First-principles data

PBEsol gives GaNbO4 (Pmc21) (+0.75% shear strain between [100] and [010]) a mean nearest-neighbor separation of 1.832 Å, a shortest center-to-vertex distance in the O coordination polyhedron of 1.764 Å and a maximum distance from O to its first-shell neighbors of 2.046 Å.